First-principles data

Fe2CoNiB4 in Pmm2, 1 + 1 superlattice
functional: PBEsol
net magnetization: 0.15 μ_B/atom

tetragonal Zn₂Al₂Ni₃Mn in P4mm, 2/2 superlattice
functional: PBEsol
net magnetization: 0.30 μ_B/atom

hexagonal NiMnSi
functional: PBEsol
net magnetization: 0.78 μ_B/atom
expt.: NiMnSi (Pnma): saturation moment per atom = 0.773 μB (300 K, at 20 kOe)

cubic GdC in Fm3̄m
functional: PW91
net magnetization: 3.62 μ_B/atom